{"formula": "clean In₀.₅Ga₀.₅As(110)", "case": "surface In atom (bonded to 3 As, and to O of the adsorbate; 0.5 Å below the adsorbate-free surface's top heavy atom) beside intact adsorbed O2, adsorbed at a surface density of 0.69 × 10¹⁴ per cm²", "xc": "PBEsol ΔSCF on r2SCAN+rVV10 geometries", "remark": "its lab check passed, but had no case like this; the alloy is an ordered stand-in; a bond of the surface opens", "In 3d5/2 binding energy shift relative to the substrate peak [eV]": 0.23}
{"formula": "(111) facet of In₂O₃ in the bixbyite structure, hydroxylated to 3.4 bridging OH per nm²", "case": "surface In atom (bonded to 5 O, and to O of the adsorbate; 1.4 Å below the adsorbate-free surface's top heavy atom) beside reacted acetylacetone (enol) (split into C5H7O2 (on In) and H (on O)), adsorbed at a surface density of 0.56 × 10¹⁴ per cm²", "xc": "HSE06 ΔSCF on r2SCAN+rVV10 geometries", "remark": "other products may be lower", "In 3d5/2 binding energy shift relative to the substrate peak [eV]": 0.11}
{"formula": "bare InP(110)", "case": "surface In atom (bonded to 3 P, and to N of the adsorbate; 0.3 Å below the adsorbate-free surface's top heavy atom) beside intact adsorbed SiMe3(NHSiMe3), coverage 0.68 per nm²", "xc": "PBEsol ΔSCF on r2SCAN+rVV10 geometries", "remark": "its lab check passed, but had no case like this", "In 3d5/2 binding energy shift relative to the substrate peak [eV]": 0.11}
{"formula": "Si₀.₅Ge₀.₅(100)(2×1) surface with one hydrogen atom bonded to each end of every dimer", "case": "In atom (in Cl3In; bonded to 3 Cl, and to Ge of the surface) of reacted InCl3 (inserted into a surface Ge-Si bond), adsorbed at a surface density of 0.82 × 10¹⁴ per cm²", "xc": "PBEsol ΔSCF on r2SCAN+rVV10 geometries", "remark": "not checked against measurements; one random arrangement of the alloy; other products may be lower", "ΔBE(In 3d5/2) vs. gas-phase InCl₃ (reference In bonded to 3 Cl) [eV]": -3.72}
{"formula": "bare amorphous InGaZnO4", "case": "In atom (bonded to O of the surface) of adsorbed InCp (with a ligand detached from its metal), coverage 0.86 per nm²", "xc": "r2SCAN ΔSCF on r2SCAN+rVV10 geometries", "remark": "not checked against measurements; one small patch, and a learned potential made the glass; partly dissociated, with a bond stretched by over 18%", "core-level In 3d5/2 binding-energy shift (relative to In bonded to 5 C in gaseous InCp) [eV]": 0.37, "initial-state part of the In 3d5/2 shift (relative to In bonded to 5 C in gaseous InCp) [eV]": 1.50, "final-state (screening) part of the In 3d5/2 shift (relative to In bonded to 5 C in gaseous InCp) [eV]": -1.13}
{"formula": "HfO₂(1̄11) (monoclinic, hydroxylated, 2.3 terminal OH nm⁻² + 2.3 bridging OH nm⁻²)", "case": "In atom (in C2H6In; bonded to 2 C, and to 2 O of the surface) of the adsorbed product of the step O-H* + InMe3 → O-InMe2* + CH4, adsorbed at a surface density of 0.76 × 10¹⁴ per cm²", "xc": "HSE06 ΔSCF on r2SCAN+rVV10 geometries", "remark": "not checked against measurements; the product may have lower forms", "In 3d5/2 binding energy shift relative to In bonded to 3 C in gas-phase trimethylindium [eV]": -0.89}